With HISS, we obtain for O vacancy near the amorphous SiO2/amorphous InGaZnO4 interface (within a-InGaZnO4, 1.2 Å beyond interface 2, first shell of 3 In) (remark: one site in one model; one charge is only metastable; the glass itself may hold the carrier; not converged with the cell's size; an unsure charge correction; the same calculation in HSE06 missed its lab check) a 0/-2 trap level above the valence band edge of amorphous InGaZnO4 of 3.76 eV.